DFT results

Task: estimate the r2SCAN+rVV10 result for neutral Te_Nb in 2H-niobium ditelluride (P63/mmc) (24-atom cell, Te-rich growth conditions) (remark: doubtful: it includes the strain energy of another functional's geometry).
Answer: energy of formation 1.42 eV